Computed values

Al2ScYN4 (C2/m, monoclinic) (+1.2% (010) biaxial strain) was studied in r2SCAN, where its volume equals 10.9 Å³/atom.
InZnNbHf (P4mm, tetragonal) was studied in PET-OMAD-S (machine-learned potential), where its min. optical phonon freq. at Γ (imag. as negative) equals 91.03 1/cm.
Within HISS, TlOsOCl4 (C2/m, monoclinic) (+1% (100) biaxial strain) is found to have a computed bandgap of 0.00 eV.
Ta2CaO6 (C2/m, monoclinic) was studied in PET-OMAD-S (machine-learned potential), where its Hill-averaged shear modulus G_H equals 51.67 GPa, its Young's modulus (Voigt–Reuss–Hill average) equals 132.5 GPa, its VRH Poisson's ratio equals 0.282, its longitudinal sound speed in the polycrystalline material equals 5.032 km s⁻¹, its v_t (polycrystal) equals 2.772 km s⁻¹ and its Debye temperature (elastic) equals 384.7 K.
Within Stillinger-Weber (force field), ZnHgCdSe3 (Pmm2, orthorhombic) is found to have a min. optical phonon freq. at Γ (imag. as negative) of 39.76 1/cm.
NiAs-type ScTe (P63/mmc, hexagonal) (+2% (11-20) biaxial strain) was studied in r2SCAN (remark: without LO-TO splitting), where its highest phonon wavenumber at q = 0 (without LO–TO splitting) equals 204 1/cm.
AlWMo2 (Fm-3m, cubic) (same cell size and shape as Ti2WAl) was studied in r2SCAN, where its average distance from each atom to its closest neighbor equals 2.744 Å and its average distance from the Mo site to its 8 nearest neighbors equals 2.744 Å.
Within revTPSS, Cu3Te2 (R32, rhombohedral) is found to have a mean density of states in a window of roughly ±0.2 eV centred on E_F of 0.662 states/eV per atom.